Simulation summary

| Compound | Space group | System | Method | Remark | Ionization potential [eV] | experiment |
|---|---|---|---|---|---|---|
| fluorite thorium dioxide | - | (1 1 0) facet, top layer half a plane of ThO₂, then ThO₂, from the bulk band edges | HSE06 | - | 6.2 | - |
| Zn₂GeAs₄ | Pnma, #62 | (1 0 0) facet, top layer As, then Zn₂GeAs, from the bulk band edges | r²SCAN | - | 5.0 | - |
| diindium pentatelluride(I) | - | (0 1 0) facet, top layer Te, then Te and Te, from the bulk band edges | r2SCAN+rVV10 | - | 5.3 | - |
| CrBr3 | R-3 | (0001) surface, ending in 3 Br over 2 Cr, from the bulk band edges | r2SCAN+U+rVV10 | - | 7.0 | - |
| FeGa3 | P42/mnm | (100) surface, ending in half a plane of Ga over FeGa2, from the bulk band edges | r²SCAN | - | 4.6 | - |
| Cu₂ZnSiSe₃S | Cm, #8 | (1 1 0) facet, top layer half a plane of Se, then Cu, from the bulk band edges | HSE06 | - | 6.1 | - |
| Ag₂GeS₃ | Cmc2₁, #36 | (1 1 0) facet, top layer GeS₂, then Ag, from the bulk band edges | HSE06 | - | 6.3 | - |
| Pr₂Ta₂O₇Cl₂ | C2/m, #12 | (4 0 1̄) facet, top layer Cl, then O, from the bulk band edges | r²SCAN | 4f levels left out | 7.3 | - |
| MgHfF₆ | Fm3̄m, #225 | (1 0 0) facet, top layer half a plane of F, then MgHfF₄, from the bulk band edges | HSE06 | - | 12.0 | - |
| Ba3SiI2 | Fddd | (001) surface, ending in half a plane of Ba over I, from the bulk band edges | r2SCAN+rVV10 | - | 2.2 | - |
| BaMg2F6 | P4/mmm | (100) surface, ending in Mg2F4 over BaF2, from the bulk band edges | r²SCAN | - | 8.4 | - |
| hexagonal boron nitride | - | (0001) facet, top layer BN, then BN, from the bulk band edges | HSE06 | - | 6.6 | - |
| Ba3TiO5 | I4/mcm | (101) surface, ending in half a plane of O over O and Ba, from the bulk band edges | HSE06 | - | 5.0 | - |
| ZnFe₂(AsO₄)₂(OH)₂ | P2₁/c, #14 | (0 1 0) facet, top layer OH (out of FeAsO₃H), then O, FeAsO₂ (out of FeAsO₃H), O, Zn, O and FeAsO₃H, from the bulk band edges | r2SCAN+U | - | 10.1 | - |
| SrPdWO₆ | P312, #149 | (112̄2) facet, top layer half a plane of O, then O, half a plane of O and SrPdW, from the bulk band edges | HSE06 | - | 8.1 | - |
| ordered Sn₀.₅Ge₀.₅Te | Pnma, #62 | (1 0 0) facet, top layer 2 Te, then Sn, from the bulk band edges | r2SCAN+rVV10 | - | 4.6 | - |
| LaAu₃F₁₂ | R3̄c, #167 | (101̄1) facet, top layer F, then F and F, from the bulk band edges | HSE06 | - | 10.4 | - |
| anti-K2NiF4-type Ba₄As₂O | - | (0 0 1) facet, top layer Ba, then As, from the bulk band edges | HSE06 | - | 3.4 | - |
| LaMgB₃O₇ | Cmme, #67 | (1 1 0) facet, top layer half a plane of BO, then O, from the bulk band edges | HSE06 | - | 8.9 | - |
| calcium monophosphide | P6̄2m, #189 | (101̄1) facet, top layer half a plane of Ca, then CaP, from the bulk band edges | r²SCAN | - | 2.7 | - |
| ordered Sc₂Se₀.₅S₂.₅ | C2/m, #12 | (1 0 0) facet, top layer Sc, then 2 S, from the bulk band edges | r²SCAN | - | 5.6 | - |
| KCuAlF6 | Pnma | (010) surface, ending in half a plane of F over half a plane of AlF2, half a plane of F and KCuF2, from the bulk band edges | HSE06 | - | 9.8 | - |
| scandium(III) selenide | C2/m, #12 | (1 3 1) facet, top layer Sc₂Se₃, then Sc₂Se₃, from the bulk band edges | r²SCAN | - | 5.4 | - |
| BaSn₃O₄ | P6̄2c, #190 | (112̄0) facet, top layer half a plane of Sn, then Sn, half a plane of O, O, half a plane of Sn and BaO, from the bulk band edges | HSE06 | - | 5.4 | - |
| Ga2TaSbO8 | Cmmm | (010) surface, ending in 2 O over Ga2TaSbO4, from the bulk band edges | r²SCAN | - | 7.7 | - |
| niobium pentoxide | C2, #5 | (0 0 1) facet, top layer O, then Nb, from the bulk band edges | HSE06 | - | 9.7 | Nb2O5 (phase not stated): ionisation energy = 7.79 eV |
| double perovskite Ba₂NiMoO₆ | - | (1 0 0) facet, top layer half a plane of Ba, then O, from the bulk band edges | HSE06 | - | 4.5 | - |
| C12H12Cl4Cu2N6 | C2/c | (001) surface, ending in H over CH, H (out of CuH), C (out of C2H), C, Cl, N, C (out of CCl), CH (out of C2H), Cu (out of CuH), C and NH2Cl, from the bulk band edges | r2SCAN+rVV10 | - | 5.2 | - |
| ordered Hf₀.₇₅Ti₀.₂₅O₂ | P1̄, #2 | (1̄ 1 2) facet, top layer 2 O, then 3 O, from the bulk band edges | r²SCAN | - | 7.2 | - |
| beta-ruthenium tetraphosphide | - | (1 1 1) facet, top layer P, then P and Ru, from the bulk band edges | HSE06 | - | 5.7 | - |
| Na₂OsO₄ | P6̄2m, #189 | (112̄0) facet, top layer Na₃O₂, then O, from the bulk band edges | HSE06 | - | 4.9 | - |
| Al2BiAs | I-42d | (110) surface, ending in Al over BiAs, from the bulk band edges | HSE06 | - | 5.0 | - |